First-principles data

We ran DFT-PBEsol on GaIn₃As₄ (space group Pmm2) and found that its crystallographic density D_x is 5.540 g cm⁻³, its mean NN distance is 2.550 Å, its lattice parameter along the a axis is 4.226 Å, its b is 8.474 Å, its lattice parameter c is 5.975 Å and its In-site bond length averaged over the 4 nearest neighbours is 2.625 Å.